Calculated properties

Q: What does PBE give for VB (vanadium monoboride) (No. 225)?
A: The density of states at the Fermi level is 0.257 states/eV per atom and the mean Fermi speed is 4.367 10⁵ m/s.

Task: estimate the LDA result for CoSb6Te2 (P-62m) (at 4 GPa) (remark: doubtful).
Answer: density of states at the Fermi level 0.623 states/eV per atom

Task: estimate the r2SCAN result for Ti2Fe4SnC (P4/mmm) (at 2.5 GPa).
Answer: density of states at the Fermi level 0.098 states/eV per atom

Task: estimate the PBE result for CuZnH$_{3}$ (copper zinc hydride) (No. 221) (at 3 GPa).
Answer: density of states at the Fermi level 0.220 states/eV per atom

Q: What does RPBE give for BiNbSe$_{4}$ (bismuth niobium selenide) (No. 65)?
A: The density of states at the Fermi level is 0.240 states/eV per atom.

Task: estimate the PBEsol result for SrRuO$_{3}$ (monostrontium ruthenate) (No. 63) (remark: doubtful: the k-mesh, or the interpolation on it, may be too coarse).
Answer: density of states at the Fermi level 0.442 states/eV per atom

Task: estimate the LAK result for CoTe$_{2}$ (cobalt ditelluride) (No. 194).
Answer: density of states at the Fermi level 0.443 states/eV per atom

Task: estimate the PBEsol result for Ni2PAs (C2/m) (at 6 GPa).
Answer: density of states at the Fermi level 0.422 states/eV per atom

Q: What does PBEsol give for AgIn$_{2}$N (silver indium nitride) (No. 123) (on the lattice of AgLi2N)?
A: The density of states at the Fermi level is 0.419 states/eV per atom and the mean Fermi speed is 6.004 10⁵ m/s.

Task: estimate the PW91 result for NbWAl (P-6m2).
Answer: density of states at the Fermi level 0.682 states/eV per atom and mean Fermi speed 4.370 10⁵ m/s

Q: What does LDA give for As1 Au1 N1 Sc1 (No. 160) (at 3 GPa)?
A: The density of states at the Fermi level is 0.551 states/eV per atom and the mean Fermi speed is 5.217 10⁵ m/s.

Q: What does PBEsol give for ZnCdO$_{2}$ (zinc cadmium oxide) (No. 123)?
A: The density of states at the Fermi level is 0.058 states/eV per atom.

Q: What does r2SCAN give for PbRuO3 (Pm-3m)?
A: The density of states at the Fermi level is 0.252 states/eV per atom, the spin polarization around the Fermi energy is -61.09 % and the maximum site-projected spin moment is 1.271 Bohr magnetons.

Q: What does r2SCAN give for the Hf-Nb-Ni compound HfNbNi$_{2}$ (No. 123) (at 9 GPa)?
A: The density of states at the Fermi level is 0.981 states/eV per atom.

Task: estimate the optB86b-vdW result for TiNi (titanium nickelide) (No. 129).
Answer: density of states at the Fermi level 1.138 states/eV per atom and mean Fermi speed 2.055 10⁵ m/s

Q: What does AM05 give for NaScBi$_{2}$As$_{2}$ (sodium scandium bismuth arsenide) (No. 25) (remark: doubtful)?
A: The density of states at the Fermi level is 0.410 states/eV per atom.